Computed values

chlorine-passivated Si(100)-2×1 surface with a single Cl on every dimer atom, F atom (in F5Ta; bonded to Ta; F-Ta 1.83 Å) of reacted TaF5 (turned into ClF5Ta (with Cl from the slab, on Si)), areal coverage of 0.85 per square nanometer by r²SCAN ΔSCF on r²SCAN+rVV10 geometries (remark: its lab check passed, but had no case like this; other products may be lower) => BE(F 1s) relative to E_vac of the surface prior to adsorption (single-line experimental calibration) 691.88 eV
single W adatom on the Cu(100) surface whose outermost layer is one-quarter Au by GGA-PBEsol (remark: not checked against measurements; the adatom is metastable, as it's lower once it enters or rearranges the surface; it may sink or react before it hops; the adatom is partly embedded, or the surface buckles under it; functionals disagree on its spin; the added element's arrangement is assumed) => hopping barrier along the easiest diffusion direction 0.684 eV, Ea for exchange with a surface atom 0.112 eV
subsurface interstitial Cl under the Si-terminated hexagonal MoSi2(10-11) surface, 1.4 Cl atoms/nm², most stable site 2.15 to 4.3 Å deep by rev-vdW-DF2 (remark: metastable, as a structure with a displaced host atom lies over 1 eV lower) => vertical position of Cl above the clean surface's outermost atoms -4.11 Å, nearest Cl–Si separation 2.15 Å, nearest Cl–Mo separation 2.22 Å, Bader charge on Cl -1.08 e
a-InGaZnO (In:Ga:Zn = 1:4:1), O atom (bonded to 2 Ga and 1 Zn; 3.11 Å from the defect) at an O vacancy (charge 0; the missing O was bonded to 1 In, 1 Ga and 1 Zn; nearest metals Ga at 1.5 Å, In at 1.8 Å, Zn at 2.5 Å, Ga at 3.3 Å and Ga at 3.5 Å) by LAK on r²SCAN geometries (remark: such values missed their lab check; a learned potential made the glass) => C_Q(¹⁷O) 5.33 MHz
a-InGaZnO4 (cooling rate 3 K/ps), Ga atom (with a share of the trapped electrons; neighbours O at 1.89, 1.95 and 1.95 Å; nearest metal In at 2.66 Å; 1.56 Å from the defect) at an O vacancy holding one H (charge -1; as H on metal; the missing O was bonded to 1 In, 1 Ga and 1 Zn; nearest metals Ga at 1.6 Å, In at 1.9 Å, Zn at 1.9 Å, Ga at 3.2 Å and In at 3.5 Å) by r²SCAN (remark: a learned potential made the glass; metals trap two of the electrons, and in HSE06 such forms are almost never as stable as charge +1; includes a lasting rearrangement of the glass) => excess s-electron population in the atomic sphere over that of the same atom in the absence of the defect 0.12
hydroxylated α-cristobalite SiO2(101) (single silanols, 4.9 OH/nm²), band of the Si-O stretch of OH bonded to Hf and Si (one mode per cell) at the reacting site after the step O-Hf(NEtMe)(OH)2* + H2O → O-Hf(OH)3* + HNEtMe (earlier: Hf(NEtMe)4 binds at O-H and loses NEtMe as HNEtMe, then H2O replaces the grafted group's NEtMe with OH, releasing HNEtMe (twice)), cell covering 1.6 square nanometres by rev-vdW-DF2 (remark: not checked against measurements; the product may have lower forms) => surface-normal component of the infrared intensity per cell 38 km/mol
a-InGaZnO (In:Ga:Zn = 3:1:1), O atom (bonded to 2 In and 1 Ga; 2.01 Å from the defect) at interstitial H (charge -1; as a hydroxyl; nearest metals Ga at 2.5 Å, In at 2.6 Å, In at 2.7 Å, Zn at 2.8 Å and In at 2.8 Å) by HSE06 on r²SCAN geometries (remark: such values missed their lab check; a learned potential made the glass; it may ionize in a larger cell; metals trap two of the electrons, and in HSE06 such forms are almost never as stable as charge +1) => C_Q(¹⁷O) 4.49 MHz
AuAl2 (Fm-3m), freestanding 0.21 nm (110) film, 1 monolayer, 300 K, transport along [001] by PBEsol + non-self-consistent spin-orbit coupling on rescaled r²SCAN geometries (remark: not checked against measurements) => width-normalised Sharvin conductance GSh/W 3.43 G₀/nm, area-specific ballistic conductance G_bal/A 1.25 ×10¹⁵ S/m², ratio of ballistic conductance per cross-sectional area to that of the bulk 1.90, bulk-normalized conductivity (CRTA, same τ as bulk) 1.34